Calculated properties

| Crystal | Case | Method | Remark | ⁹¹Zr dipolar hyperfine term T (A∥ = a<sub>iso</sub> + 2T) [MHz] |
|---|---|---|---|---|
| monoclinic zirconium dioxide | Al atom occupying a Zr lattice site complexed with a Cl atom occupying an O lattice site, charge -1, spin 1/2, on the O site with 3 Zr at a mean 2.09 Å, about C1 symmetry, nucleus: Zr with 7 O at 2.03 to 2.33 Å, 3.96 Å from the atom with the most spin | PBEsol on HSE06 geometries | hardly checked against measurements for such a metal; the orbital term is left out, and may be large; the isotropic part lacks core polarization | 1.21 |